DFT results

Cr4Rh4Ni5 [I4/m], (110) surface, film thickness 13.0 Å
functional: DFT-r2SCAN
N(E) within ~0.2 eV of EF: 1.016 states/eV per atom
spin polarization P close to the Fermi level: 42.37 %
maximum local spin moment: 3.205 μB

ScNi5Al4 [P4/mmm]
functional: DFT-PBEsol
N(E) within ~0.2 eV of EF: 0.490 states/eV per atom
G_VRH: 61.41 GPa
isotropic Young's modulus in the Voigt–Reuss–Hill (VRH) scheme: 163.1 GPa
elastic constant C11: 185.8 GPa
elastic constant C12: 139.4 GPa
elastic constant C13: 139.1 GPa

La6AuAg2 [P-3m1], (10-11) surface, 8.5 Å film
functional: DFT-HSE06
work function φ: 2.61 eV

pyrite platinum pernitride, beryllium incorporated on the nitrogen sublattice (BeN), 1-in-16 replacement
functional: DFT-r2SCAN
cell parameter a: 4.871 Å
mean shortest interatomic distance from the doping site: 1.519 Å
volume change per atom: 3.221 %

stannite Cu2HgSiTe4 [I-42m], Ga substituting for Hg, 1 in 5
functional: DFT-HSE06
calculated maximum gap around the Fermi energy: 0.614 eV
calculated occupied-unoccupied gap: 0.000 eV

HgZnSSe [Pm], (010) surface, 18.1 Å film
functional: DFT-HSE06
calculated Eg: 1.64 eV

Ta2Cr2O11 [R-3m], two-dimensional (2D) nanosheet, number of layers: 2
functional: N12-SX
E_vac − E_CBM: 6.22 eV

SrO [P63/mmc], (10-11) surface, 9.0 Å film
functional: rMS-RPBEl
calculated Eg: 2.16 eV
measured: bulk SrO (rock-salt, Fm-3m): band gap = 5.9 eV